[DFT (LDA)] TiCdCu2S2Se2 in No. 42 (remark: doubtful): hole eff. mass (directional harmonic avg.) = 0.883 m_e
[DFT-r2SCAN] Al3Cu4W in No. 139 (remark: without LO-TO splitting): highest Γ-point phonon frequency = 376 1/cm
[MACE-MPA-0+D3(BJ) (machine-learned potential)] In2Sr2Si2PN5 in No. 1: compression modulus = 89 GPa
[DFT-r2SCAN] Hf4CuZnN2 in P-6m2: ρ_calc = 11.88 g/cm^3, ⟨d_NN⟩ = 2.389 Å, lattice parameter a = 3.207 Å, unit cell dimension c = 13.67 Å, average of the 12 shortest interatomic distances from the Cu site = 2.999 Å